Computed values

According to LDA (VWN), Be2SSe [I-42d] (at 16 GPa) has a calculated minimum direct band gap of 2.327 eV.
According to LAK, Pd1 Sb1 Sr1 [P6̄m2] (+3% uniaxial strain along [1-100]) has a mean density of states in a window of roughly ±0.2 eV centred on E_F of 0.521 states/eV per atom, a Fermi velocity averaged over the Fermi surface of 5.861 10⁵ m/s, a strain energy E_s of 6.592 meV atom⁻¹ and an axial stress under uniaxial loading (tensile positive) of 2.419 GPa.